Calculations on the reaction F* + Hf(MeCp)2Me(OMe) → OMe* + Hf(MeCp)2MeF (Hf(MeCp)2Me(OMe) = methoxo(methyl)bis(methylcyclopentadienyl)hafnium) on a-HfO2 (F coverage: 6.7 nm⁻²) (A = 1.19 nm² per cell) with HSE06-D3(BJ)//r2SCAN+rVV10 (remark: not checked against measurements; one patch of a glass that a learned potential made; the slab has a lower form) yield a reaction energy (from the separated reactants to the adsorbed products) of -1.53 eV, a reaction energy (from the separated reactants to the separated products) of -0.23 eV and a desorption energy of the gaseous product of 1.30 eV.